DFT results

Calculations on SrAg2Se2 (P-3m1, #164) with evGW0@PBEsol yield a computed VBM–CBM gap of 1.3 eV.
With GGA-PBEsol, we obtain for HgZn3SSe3 (Cm, #8) a harmonic mean of the directional hole effective masses of 0.166 m₀, a polycrystalline shear modulus in the Voigt-Reuss-Hill approximation of 25.04 GPa, an E_Hill of 66.43 GPa, a Poisson's ratio from the Hill-averaged bulk and shear moduli of 0.327 and a longitudinal wave velocity of the polycrystalline aggregate of 4.018 km/s.
Calculations on rhombohedral indium monoselenide ((0001)-plane biaxial strain: -2%) with HSEsol yield a computed smallest valence-to-conduction band gap at the same k-point of 1.439 eV. In experiments on unstrained InSe (rhombohedral, R3m), the smallest direct gap is 1.35 eV.
With HSE06 hybrid DFT, we obtain for Y3Ru2Au (P4/mmm, #123) (uniaxial strain ∥ [100]: -1.5%) a computed VBM–CBM gap of 0.0 eV.
Calculations on Ca3Sc4O9 (R3, #146) with GGA-PBEsol yield a computed VBM–CBM gap of 4.0 eV.
With r2SCAN meta-GGA, we obtain for La3ScS6 (P3m1, #156) a ρ of 4.317 g cm⁻³, a mean nearest-neighbor separation of 2.771 Å, an a of 4.545 Å, a lattice parameter c of 14.06 Å and a mean bond length between the Sc site and its 4 nearest neighbours of 2.620 Å.
With r2SCAN meta-GGA, we obtain for CaNi3Zn2 (P6/mmm, #191) (with the lattice vectors of CaNi3Al2) a DOS within ~0.2 eV of EF of 0.496 states/eV per atom, a max. atomic spin moment ms of 0.000 Bohr magnetons, a direction-averaged ωp of 4.666 eV, a Drude plasma frequency for light polarized in the basal plane of 3.110 eV, a Drude plasma energy ħω_p along the c axis of 6.779 eV and a ρ0λ averaged over transport directions of 12.34 10⁻¹⁶ Ω m².
Calculations on B2 PdCu (Pm-3m, #221) with GGA-PBEsol yield a DOS within ~0.2 eV of EF of 1.016 states/eV per atom, an average band velocity magnitude at EF of 2.963 10⁵ m/s, a direction-averaged ωp of 5.966 eV and a ρ0λ averaged over transport directions of 8.585 10⁻¹⁶ Ω m².
Calculations on BaLaCuS4 (I4mm) with MACE-MPA-0 (machine-learned potential) yield a lowest Γ-point phonon frequency excluding acoustic modes (imaginary reported as negative) of 65.29 1/cm.
With HSE06 hybrid DFT, we obtain for RhPtO2 (R-3m, #166) an average volume per atom of 12 Å³ per atom.
With SevenNet-l3i5 (machine-learned potential), we obtain for CdZnAl3InO8 (Cm) a B0 of 159 GPa.
With r2SCAN meta-GGA, we obtain for Zr4Mo4Al3Ga (Amm2, #38) ((001)-plane biaxial strain: +1.2%) an average volume per atom of 18 Å³ per atom.